DFT (PBEsol) predicts that Ta2NbRu3 (P4/mmm) has a C33 of 348.9 GPa, a C44 of 75.78 GPa, a νH of 0.353, a polycrystalline longitudinal sound velocity of 5.141 km s⁻¹, a speed of sound (shear waves, polycrystal) of 2.449 km s⁻¹ and a Debye temperature derived from elastic moduli of 328.4 K.

optB88-vdW gives NbWMo2S8 (P-6m2) a C33 of 61.43 GPa, a C44 of 12.79 GPa and a highest Γ-point phonon frequency of the simulation cell of 446.8 1/cm.